First-principles data

Nb3Ni2Si3Ge (space group Cm, No. 8) by r²SCAN -> average first-shell bond length around the Nb site 2.837 angstrom
Y2Nb2CSi2 (space group C2/m, No. 12) by r²SCAN -> average first-shell bond length around the Nb site 2.076 angstrom
ordered NbTe1.25S0.75 (space group Cm, No. 8) by r2SCAN+rVV10 -> average first-shell bond length around the Nb site 2.652 angstrom
Nb3CoBi (space group P2_1/m, No. 11) by r²SCAN -> average first-shell bond length around the Nb site 2.819 angstrom
Nb7W6O30 (space group P3, No. 143) by r²SCAN (remark: doubtful: the result may have an error that comes from the set-up or the analysis) -> average first-shell bond length around the Nb site 2.012 angstrom